When the reaction O-H* + AlMe2(OiPr) → O-AlMe(OiPr)* + CH4 (first ligand exchange) on a-SiO₂ with 4.1 OH/nm² (1.45 nm² slab cell) is calculated with rev-vdW-DF2//r2SCAN+rVV10 (remark: not checked against measurements; includes a rearrangement after desorption; one patch of a glass that a learned potential made; the reference surface relaxed to a lower form), the desorption energy of the gaseous product is -0.75 eV.

When the reaction O-H* + Hf(NEt2)4 → O-Hf(NEt2)3* + HNEt2 (first ligand exchange) on hydroxylated m-HfO₂(1̄11) (2.3 terminal OH nm⁻², 2.3 bridging OH nm⁻²) (1.31 nm² slab cell) is calculated with r2SCAN+rVV10 (remark: not checked against measurements; includes a rearrangement after desorption), the desorption energy of the gaseous product is -0.34 eV.